| Compound | System | Functional | Remark | Result |
|---|---|---|---|---|
| glassy AlN | one Ne atom, diffusion bottleneck in one simulation cell, ring of 4 Al + 4 N, center 1.85 Å from the nearest unperturbed host atom, closest contact d(Ne–Al) = 1.99 Å | rev-vdW-DF2 on r2SCAN+rVV10 geometries | not checked against measurements; a learned potential made the glass; bonds of the glass change | activation energy of permeability (peak of the lowest-barrier path across the glass, gas-phase reference) 4.22 eV |
| reaction Si2H6* → 2 SiH3* on Si-terminated MnP-type RhSi(011) (axes b < a < c) | - | harmonic transition-state theory on rev-vdW-DF2 | this method missed its lab check on barriers; the barrier may be far too high, as the path may not begin at the reactant's lowest pose; only an estimate, as no saddle converged | log10 of the forward rate coefficient in s⁻¹ at 200 °C 8.3; log10 of the forward rate coefficient in s⁻¹ at 300 °C 9.4; log10 of the forward rate coefficient in s⁻¹ at 400 °C 10.2; log10 kb (s⁻¹ per site, unit coverages) at 300 °C -3.6; common logarithm of the reaction probability per molecule striking the surface from the gas at 300 °C -0.5 |
| gas-phase reaction e + RuFCl3 → RuFCl2 + Cl⁺ + 2e | - | CCSD(T)//ωB97X-D3(BJ) | not checked against measurements; some of this molecule's thresholds have a large triples correction; a ground state's spin is unsure | thermodynamic threshold energy at 0 K 15.16 eV |
| amorphous InGaZnO4 with 6.9 OH per nm² | reaction [C6H6N]* + MoO2Cl2 → Cl* + [C6H6N]MoO2Cl at a full inhibitor layer of aniline (bound by aniline + OH* → C6H6N* + H2O; 4.3 per nm²), less one molecule per cell,, 1.16 nm² cell | r2SCAN+rVV10 | not checked against measurements; one patch of a glass that a learned potential made; the slab has a lower form | ΔE_rxn (separated reactants → separated products) 0.80 eV |